Computed values

Calculations on a neutral In-on-Zn antisite in ZrCoZnIn (space group F-43m) (32-atom cell) with DFT-r2SCAN yield an average nearest-neighbor outward relaxation at the defect site of 0.081 Å and a displacement d_max of the most displaced host atom of 0.083 Å.

Calculations on a neutral vacancy on the Hg sublattice (VHg) (next to 1 S and 3 Te) in monoclinic Hg2Zn4STe5 (space group Cm) (calculated in a cell of 36 atoms) with DFT-r2SCAN yield an average nearest-neighbor outward relaxation at the defect site of -0.247 Å and a displacement d_max of the most displaced host atom of 0.373 Å.

Calculations on a neutral vacancy on the Ru sublattice (VRu) in hexagonal BaY3Ru (space group P63/mmc) (calculated in a cell of 30 atoms) with DFT-r2SCAN yield an average nearest-neighbor outward relaxation at the defect site of -0.007 Å and a displacement d_max of the most displaced host atom of 0.066 Å.

Calculations on a neutral N vacancy (site 5 of 8) in Y3In3Ga2N8 (space group Pm) (32-atom cell) with DFT-r2SCAN yield an average nearest-neighbor outward relaxation at the defect site of -0.053 Å and a displacement d_max of the most displaced host atom of 0.138 Å.

With DFT-PBEsol, we obtain for a neutral Co vacancy in FeCo8S8 (space group Fm-3m) (34-atom cell) an average nearest-neighbor outward relaxation at the defect site of -0.019 Å and a displacement d_max of the most displaced host atom of 0.113 Å.

With DFT-r2SCAN, we obtain for a neutral vacancy on the In sublattice (VIn) (next to 4 P) in rhombohedral In3Ga4P3As4 (space group R3m) (calculated in a cell of 42 atoms) an average nearest-neighbor outward relaxation at the defect site of -0.168 Å and a displacement d_max of the most displaced host atom of 0.242 Å.

With DFT-r2SCAN, we obtain for a neutral vacancy on the Pd sublattice (VPd) (site 1 of 5) in tetragonal ZrPd14In (space group P4/mmm) (calculated in a cell of 32 atoms) an average nearest-neighbor outward relaxation at the defect site of -0.030 Å and a displacement d_max of the most displaced host atom of 0.037 Å.

With DFT-r2SCAN, we obtain for neutral antisite Zr on the In sublattice (ZrIn) (next to 6 In, 4 Ti and 2 Zr) in tetragonal ZrTi2In5 (space group I4/mmm) (calculated in a cell of 32 atoms) an average nearest-neighbor outward relaxation at the defect site of -0.015 Å and a displacement d_max of the most displaced host atom of 0.057 Å.

Calculations on a neutral vacancy on the Au sublattice (VAu) in orthorhombic Ba5RhAu2 (space group Pbam) (calculated in a cell of 32 atoms) with DFT-r2SCAN yield an average nearest-neighbor outward relaxation at the defect site of 0.081 Å and a displacement d_max of the most displaced host atom of 0.128 Å.

Calculations on a neutral vacancy on the Ir sublattice (VIr) in tetragonal ZrIr2Pt (space group P4/mmm) (calculated in a cell of 32 atoms) with DFT-r2SCAN yield an average nearest-neighbor outward relaxation at the defect site of -0.011 Å and a displacement d_max of the most displaced host atom of 0.078 Å.

With DFT-PBEsol, we obtain for a neutral Mn-on-As antisite in RbMnAs (space group P4/nmm) (24-atom cell) (remark: doubtful: this method may have relaxed the cell to another structure than the given one) an average nearest-neighbor outward relaxation at the defect site of -0.088 Å and a displacement d_max of the most displaced host atom of 0.136 Å.

Calculations on a neutral Sc-on-In antisite (site 3 of 4) in ScIn4GaN6 (space group Cm) (36-atom cell) with DFT-HSE06 yield an average nearest-neighbor outward relaxation at the defect site of -0.051 Å and a displacement d_max of the most displaced host atom of 0.069 Å.

Calculations on a neutral vacancy on the Ge sublattice (VGe) in orthorhombic hafnium germanate (HfGeO4) (space group Cmmm) (calculated in a cell of 24 atoms) with DFT-r2SCAN yield an average nearest-neighbor outward relaxation at the defect site of 0.287 Å and a displacement d_max of the most displaced host atom of 0.651 Å.

With DFT-r2SCAN, we obtain for neutral antisite Zr on the Ge sublattice (ZrGe) in orthorhombic ZrGe2Si3N8 (space group Imm2) (calculated in a cell of 28 atoms) an average nearest-neighbor outward relaxation at the defect site of 0.122 Å and a displacement d_max of the most displaced host atom of 0.169 Å.

Calculations on a neutral Pd vacancy (9-fold site) in YScPd (space group P31m) (27-atom cell) with DFT-r2SCAN yield an average nearest-neighbor outward relaxation at the defect site of 0.019 Å and a displacement d_max of the most displaced host atom of 0.227 Å.

With DFT-r2SCAN, we obtain for neutral antisite Ga on the P sublattice (GaP) in orthorhombic Ga3NP2 (space group Imm2) (calculated in a cell of 30 atoms) an average nearest-neighbor outward relaxation at the defect site of 0.053 Å and a displacement d_max of the most displaced host atom of 0.226 Å.